We ran r²SCAN+rVV10 on the (010) surface of Cd2HgSTe2 (Imm2) (4.5 Å film) (remark: doubtful: it includes the strain energy of another functional's geometry) and found that its surface energy γ is 0.3 J/m2. When GaAlNAs(11-20) (P3m1) (5.4 Å thick layer) is calculated with GGA-PBE, the ⟨dNN⟩ is 2.016 Å, the height difference between the highest and lowest nuclei in the film is 4.577 Å and the closest atom–atom distance is 1.815 Å. When the (100) surface of HfTiB2 (Pmn21) (6.2 Å film) is calculated with GGA-PBE, the mean density of states in a window of roughly ±0.2 eV centred on EF is 0.603 states/eV per atom. When the neutral point defect Vac_Y in YScInN3 (P3m1) (24 atoms per supercell) is calculated with HSE06 hybrid DFT, the theoretical largest gap near EF is 1.682 eV, the theoretical highest occupied to lowest unoccupied eigenvalue gap is 0.000 eV, the total magnetic moment per cell is 2.999 Bohr magnetons and the maximum local spin moment is 0.314 Bohr magnetons. We ran GGA-PBEsol on Ga substituting for Co (14-fold site) in Ru2Co3Si5 (P4/mmm) (1 in 12) and found that its mean density of states in a window of roughly ±0.4 eV centred on EF is 0.466 states/eV per atom. We ran DFT-LDA on Ga5N2P2As(11-20) (R3m) (7.2 Å thick layer) and found that its surface energy γ is 0.5 J/m2. When a sheet of VSnSe4 (C2/m) (2 layers) is calculated with PBE+D3(BJ), the cleavage energy is 0.4 J/m2. We ran GGA-PBE on ordered In0.25Ga0.75P0.25As0.5Sb0.25 (Pmm2) (remark: doubtful: it includes the strain energy of another functional's geometry) and found that its mixing enthalpy with respect to Pmm2 In4PAs2Sb and Pmm2 Ga4PAs2Sb is -0.211 meV per atom. When the point defect As_Se in Sn3PtS7Se (R3m) (site fraction 1/4) is calculated with GGA-PBE (remark: doubtful), the theoretical largest gap near EF is 0.239 eV. We ran SevenNet-0 (machine-learned potential) on TaNb3N4 (P-6m2) and found that its C44 is 139.0 GPa, its Poisson's ratio (Voigt–Reuss–Hill average) is 0.370, its polycrystalline longitudinal elastic wave velocity vl is 6.589 km/s, its vt (polycrystal) is 2.995 km/s and its Debye temperature from elastic constants is 453.6 K. We ran DFT-LDA on cubic CsO4Cl(001) (16.2 Å thick layer) and found that its electron affinity (EA) is 1.9 eV. We ran DFT-LDA on a freestanding sheet of α-GaGeTe (1L nanosheet) and found that its VBM depth below vacuum is 5.2 eV. We ran rev-vdW-DF2 on the (10-10) surface of AuZn (P63/mmc) (3.4 Å film) (remark: doubtful: it includes the strain energy of another functional's geometry) and found that its surface energy γ is 0.8 J/m2. When YScN2 (P4/mmm) is calculated with PET-MAD-S 1.6 (machine-learned potential), the lowest ω_opt(Γ) (< 0 if imaginary) is 36.73 cm⁻¹. We ran r2SCAN meta-GGA on TiSnS4 (C2/m) (remark: doubtful: it includes the strain energy of another functional's geometry) and found that its formation energy from the elements is -0.9 eV atom⁻¹. When the neutral point defect Cu_i in lautite (CuAsS) (24-atom cell, chemical potentials of the pure elements) is calculated with GGA-PBE, the E_f is 1.6 eV. We ran GGA-PBE on a neutral H interstitial in zinc-blende CdS (F-43m) (32-atom cell, S-rich) (remark: doubtful: it includes the strain energy of another functional's geometry) and found that its E_f is 1.9 eV. When a (0001) surface slab of Ag (thickness ≈ 10 Å, Au substituted for the outermost Ag) is calculated with GGA-PBEsol, the ⟨dNN⟩ is 2.853 Å, the thickness excluding van der Waals radii is 7.079 Å and the shortest interatomic distance between a substituted site and the remainder of the film is 2.902 Å. We ran MEAM (force field) on L12 Fe3Pd(111) (Pm-3m) (8.5 Å thick layer) and found that its surface energy γ is 2.0 J/m2. When TiCrC2(11-20) (R-3m) (7.3 Å thick layer) is calculated with GGA-PBE (remark: doubtful), the workfunction is 4.2 eV. We ran BLYP on a sheet of ZrSeTe (P3m1) (2 layers) and found that its mean density of states in a window of roughly ±0.2 eV centred on EF is 0.244 states/eV per atom. When Ga2AlAs3(11-20) (P3m1) (6.1 Å thick layer) is calculated with DFT-LDA, the VBM depth below vacuum is 5.3 eV. When bcc Fe(001) (Im-3m) (11.2 Å thick layer) is calculated with AM05, the net spin moment is 2.4 Bohr magnetons per atom. We ran GGA-PBEsol on tetragonal MoGe2(001) (16.4 Å thick layer) and found that its workfunction is 4.4 eV. When wurtzite InSb(11-20) (P63mc) (9.4 Å thick layer) is calculated with GGA-PBE, the ⟨dNN⟩ is 2.838 Å, the height difference between the highest and lowest nuclei in the film is 7.548 Å and the closest atom–atom distance is 2.822 Å. We ran rVV10 on rock-salt HfC(001) (4.6 Å thick layer) and found that its theoretical Eg is 0.0 eV. We ran r2SCAN meta-GGA on norsethite BaMgC2O6(11-20) (R-3m) (10.2 Å thick layer) (remark: doubtful: it includes the strain energy of another functional's geometry) and found that its surface energy γ is 0.9 J/m2. When Pb3S2Se (C2/m) is calculated with HSE06 hybrid DFT, the theoretical minimum vertical band gap is 0.949 eV. We ran GGA-PBE on Cs2PtC2(11-20) (P-3m1) (8.6 Å thick layer) and found that its VBM depth below vacuum is 2.1 eV. We ran GGA-PBE on Si substituting for B in B2PN (P-4m2) (12.5% Si) and found that its theoretical highest occupied to lowest unoccupied eigenvalue gap is 0.000 eV. We ran GGA-PBEsol on the neutral point defect Vac_Te (next to 4 In and 2 Li) in LiInTe2 (P4/mmm) (32 atoms per supercell) and found that its average nearest-neighbor outward relaxation at the defect site is 0.107 Å and its maximum change in position of a host atom is 0.136 Å. We ran r2SCAN meta-GGA on the neutral point defect Vac_Ga (site 1 of 2) in Ga2BiSe4 (P4/nnc) (28 atoms per supercell) (remark: doubtful: the moment doesn't fit the electron count, so bands are partly filled on this k-mesh) and found that its theoretical largest gap near EF is 0.749 eV and its theoretical highest occupied to lowest unoccupied eigenvalue gap is 0.000 eV.